cubic intermetallic Ag7Al (space group Fm-3m, #225) / HSE12 (remark: doubtful) / density of states N(E) averaged over approximately EF ± 0.4 eV: 0.184 states/eV per atom
orthorhombic calcium cobalt gallium germanide Ca4Co8Ga11Ge (space group Imm2, #44) / mBEEF / density of states N(E) averaged over approximately EF ± 0.4 eV: 0.582 states/eV per atom
tetragonal iron cobalt sulfide FeCo2S4 (space group I4_1/amd, #141), chromium at the iron position, substitution level 1/4 / r2SCAN meta-GGA / density of states N(E) averaged over approximately EF ± 0.4 eV: 0.747 states/eV per atom
orthorhombic intermetallic Sr5Au2Ga (space group Fmmm, #69), neutral missing strontium atom (4-fold site), calculated in a cell of 32 atoms / HSE06 hybrid DFT / density of states N(E) averaged over approximately EF ± 0.4 eV: 0.585 states/eV per atom
hexagonal intermetallic SrAu4Zn6 (space group P-6m2, #187) / TM / density of states N(E) averaged over approximately EF ± 0.4 eV: 0.373 states/eV per atom
TcSi (space group P213) / r²SCAN-L / density of states N(E) averaged over approximately EF ± 0.4 eV: 0.699 states/eV per atom
trigonal strontium copper zinc arsenide Sr3Cu2Zn2As4 (space group P-3m1, #164) / DFT (PBEsol) / density of states N(E) averaged over approximately EF ± 0.4 eV: 0.103 states/eV per atom
Cu4ZnCdPb2Te8 (space group Amm2) / HSE06 hybrid DFT / density of states N(E) averaged over approximately EF ± 0.4 eV: 0.155 states/eV per atom